First-principles data

HfSiO4 (P-3m1, No. 164) by r²SCAN → harmonic average of the effective mass of holes over crystal directions 1.375 mₑ
In5GaAl2As6Sb2 (Pm) by GGA-PBEsol → E_f -0.18 eV per atom
hafnium zirconium nitride (HfZrN2) (P-6m2, No. 187), -3% strain along the [0001] axis, no transverse cell relaxation by r²SCAN (remark: doubtful) → energy relative to the unstrained structure 20.50 meV atom⁻¹
hafnium tantalum carbide (HfTaC2) (Cm, No. 8), ε_biax = -3% in the (001) plane, all other strains zero by r²SCAN → density of states N(E) averaged over approximately EF ± 0.4 eV 0.231 states/eV per atom, average in-plane stress (σxx + σyy)/2 (tensile > 0) -26.48 GPa